Computed values

With HSE06, we obtain for neutral Se<sub>I</sub> (site 1 of 2) in PdBa<sub>4</sub>SeI<sub>2</sub> (P2/m) (32-atom host supercell) a density of electronic states g(E) within roughly 0.4 eV on either side of the Fermi level of 0.541 states/eV per atom.
With r2SCAN, we obtain for Ni<sub>4</sub>PtNb (F-43m) a formation energy from the elements of -0.4 eV per atom.
With TM, we obtain for ordered In<sub>0.5</sub>Al<sub>0.5</sub>Se (P-1) a hole effective mass (harmonic mean over directions) of 0.328 m₀.
With PBEsol, we obtain for the (11-20) surface of TiVMo2N4 (P3m1) (5.6 Å film) a density of electronic states g(E) within roughly 0.2 eV on either side of the Fermi level of 0.722 states/eV per atom.
Calculations on ordered TaMo<sub>0.5</sub>W<sub>0.5</sub>S<sub>1.5</sub>Se<sub>2.5</sub> (Cm) with r2SCAN+D3(BJ) yield a calculated bandgap of 0.0 eV.
With MACE-MPA-0 (machine-learned potential), we obtain for Rh<sub>2</sub>IrTi<sub>3</sub> (P4/mmm) a cell volume per atom of 15 A^3/atom.
With PBEsol, we obtain for the (100) surface of BaMgPF (P4/nmm) (8.6 Å film) a γ<sub>surf</sub> of 0.8 J/m².
Calculations on a sheet of ZrTeS<sub>4</sub> (C2/m) (5L) with r2SCAN+D3(BJ) yield a conduction band minimum below the vacuum level of 4.9 eV.
Calculations on neutral V<sub>Ta</sub> in Mo<sub>2</sub>TaTi (P4/mmm) (32-atom host supercell) with r2SCAN+SOC yield a density of electronic states g(E) within roughly 0.4 eV on either side of the Fermi level of 0.975 states/eV per atom.
With r2SCAN, we obtain for YAl2InN4 (P2/m) (remark: doubtful) an electron band mass of 0.32 m₀.
Calculations on a sheet of 4H-silver iodide (1 layer thick) with HSE06+D3 yield a calculated bandgap of 3.2 eV. In the lab, bulk AgI (phase not stated) shows a band gap of 2.8 eV (direct).
Calculations on O<sub>N</sub> (site 2 of 5) in Sc<sub>7</sub>YN<sub>8</sub> (P4/mmm) (x_O = 6.25%) with HSE06 yield a calculated HOMO-LUMO gap of 0.000 eV.
Calculations on PtFeHf<sub>2</sub>Sb<sub>2</sub> (I-42d) with r2SCAN+rVV10 yield a formation energy from the elements of -0.7 eV per atom.
Calculations on a (110)-oriented surface of Ni<sub>3</sub>Ir (P4/mmm) (film 5.5 angstroms in thickness) with HISS yield a calculated bandgap of 0.0 eV.
With r2SCAN+D4, we obtain for a sheet of CuF3 (C2/m) (1 layer) an IP of 10.2 eV.
With r2SCAN, we obtain for Pb<sub>Al</sub> (next to 4 P) in ordered AlP<sub>0.75</sub>As<sub>0.25</sub> (Pmm2) (substitution level 1/16) a total spin magnetic moment of the cell of 0.988 Bohr magnetons and a highest spin magnetic moment among all atomic sites of 0.116 Bohr magnetons.